Simulation summary

[DFT-PBEsol] BN in #216, hydrogen dopant on a nitrogen site, -2 charge state, H relaxes to an interstitial-like position next to the vacated site (remark: from a small supercell, whose images affect the defect strongly): closest H···N contact distance among N atoms adjacent to H or to its site before relaxation = 1.06 Å, interatomic distance from H to each of its 2nd to 3rd nearest N among the neighbours of H and of its original site = 1.90 Å, closest H···B contact distance among B atoms adjacent to H or to its site before relaxation = 1.99 Å, 2nd shortest H–B distance, counting neighbors of H and of its unrelaxed position = 2.04 Å, hydrogen–boron separation for the 3rd to 4th closest B atoms in the combined coordination environment of H and its starting site = 2.69 Å, hydrogen–boron separation for the 5th closest B in the combined coordination environment of H and its unrelaxed site = 3.14 Å